PtCoSi (F-43m) by DFT-PBEsol => calculated density 11.49 g/cm^3, nearest-neighbor distance averaged over all atoms 2.365 Å, a-axis lattice constant 5.463 Å, mean distance d_avg of the 4 nearest atoms from the Co site 2.365 Å
ScAl3C3 (P63/mmc), -1% uniaxial deformation along [0001] by CHGNet 0.3.0 (machine-learned potential) (remark: without LO-TO splitting) => top zone-centre optical mode 675 cm-1
ordered Sn0.25Ge0.125Si0.625 (Cmm2) by DFT-PBEsol => calculated band gap Eg 0.20 eV
Hg3Sb (Pmmm) by DFT-PBEsol => a-axis lattice constant 3.218 Å, b-axis lattice constant 5.347 Å, unit cell dimension c 5.679 Å, calculated density 12.29 g/cm^3, nearest-neighbor distance averaged over all atoms 3.120 Å, smallest first-neighbour distance of antimony 3.120 Å
CrCoF2Cl2 (Cmmm) by DFT-PBE => electronic DOS in a window of about ±0.2 eV centered on the Fermi energy 0.688 states/eV per atom, spin polarization ratio near the Fermi energy 100 %
NbV3S4Se4 (P3m1), in the unit cell of NbMo3S4Se4 by PBE+D3(BJ) => magnetic moment per atom 0.22 μB/atom
NaLuMn2O6 (Pmn21) by PBE+U => a-axis lattice constant 7.425 Å, b-axis lattice constant 5.392 Å, unit cell dimension c 5.187 Å
TaMo3N4 (R-3m), at a pressure of 12 GPa by WC => calculated band gap Eg 0.00 eV
ordered AlP0.2As0.8 (R3m) by DFT-PBEsol => a-axis lattice constant 3.988 Å, unit cell dimension c 48.83 Å, calculated density 3.449 g/cm^3, nearest-neighbor distance averaged over all atoms 2.430 Å
ordered InP0.2Sb0.8 (R3m) by TPSS (remark: doubtful: it includes the strain energy of another functional's geometry) => ΔHf -0.06 eV atom⁻¹
B2 CoFe (Pm-3m) by DFT-PBE => ΔHf -0.07 eV atom⁻¹
ordered Sn0.75Si0.25 (P-4m2) by DFT-r2SCAN => average volume per atom 31.1 Å³/atom